Computed values

When H abstraction from CH₃OH* to give CH₂OH* and H* on Mo(110) bearing 1.7 PhEt per nm² (1.75 nm² cell, PhEt: ethylbenzene) is calculated with rev-vdW-DF2 (remark: this method missed its lab check on clean surfaces' barriers; the search may have missed a lower arrangement of the layer), the activation barrier from the adsorbed reactant is 0.62 eV and the reverse activation barrier from the separately adsorbed products is 1.26 eV.
We ran PBEsol + transition-state theory with r2SCAN vibrations on the Al monovacancy on the mixed Al–Sc termination of L1_2-ordered Al₃Sc(211) (unreconstructed surface, lowest-energy termination) (remark: the same calculation in r2SCAN missed its lab check on pure metals' adatoms; a lower path may exist) and found that its log10 of the defect's own diffusion coefficient in cm²/s at 300 °C (across [01-1]) is -21.2, its log10 of the surface mass-transport diffusivity δD in cm³/s at 100 °C (across [01-1], stoichiometric crystal) is -50.0, its log10 of the surface mass-transport diffusivity δD in cm³/s at 300 °C (across [01-1], stoichiometric crystal) is -35.3 and its log10 of the surface mass-transport diffusivity δD in cm³/s at 400 °C (across [01-1], stoichiometric crystal) is -31.2.